DFT results

the Mn-Pd-Au compound Mn3Pd3Au2 (#47) was studied in DFT-r2SCAN, where its Fermi-level DOS including spin-orbit effects equals 0.21 per eV per atom.
Within DFT-r2SCAN, the Hf-Ti-Al compound Hf2TiAl (#123) is found to have a Fermi-level DOS including spin-orbit effects of 0.86 per eV per atom and a cohesive energy with SOC of 5.31 eV atom⁻¹.
Within DFT-r2SCAN, the Co-Pt-Zn compound Co3Pt12Zn (#123) is found to have a Fermi-level DOS including spin-orbit effects of 0.81 per eV per atom and a cohesive energy with SOC of 5.00 eV atom⁻¹.
Within DFT-r2SCAN, HfZrPd3 (C2/m) is found to have a Fermi-level DOS including spin-orbit effects of 0.62 per eV per atom.
Within DFT-r2SCAN, Sc2HfZn3 (P4/mmm) is found to have a Fermi-level DOS including spin-orbit effects of 0.66 per eV per atom and a cohesive energy with SOC of 3.42 eV atom⁻¹.
La2Rh12Sb7 (lanthanum rhodium antimonide) (#147) was studied in DFT-r2SCAN, where its Fermi-level DOS including spin-orbit effects equals 0.75 per eV per atom.
BaIrSi2 (barium iridium silicide) (#166) was studied in DFT-r2SCAN, where its Fermi-level DOS including spin-orbit effects equals 0.66 per eV per atom.
Within DFT-r2SCAN, the Pd-Sn compound PdSn5 (#140) is found to have a Fermi-level DOS including spin-orbit effects of 0.47 per eV per atom.